{"formula": "amorphous SiO2 with 4.1 OH per nm²", "case": "reaction O-H* + Ru(tmm)(CO)3 → O-Ru(CO)3(tmm·H)* (Ru(tmm)(CO)3 = tricarbonyl(trimethylenemethane)ruthenium) at a full inhibitor layer of 1,2,4-triazole (bound by triazole + OH* → C2H2N3* + H2O; 3.4 per nm²), 1.45 nm² cell", "xc": "r2SCAN+rVV10", "remark": "an unconfirmed saddle; one patch of a glass that a learned potential made; the slab has a lower form", "Bader charge on the reacting O atom in the transition state [e]": -1.52, "Bader charge on the reacting H atom in the transition state [e]": 0.33, "Bader charge on the reacting Ru atom in the transition state [e]": 0.93, "Bader charge on the reacting C atom in the transition state [e]": -0.27}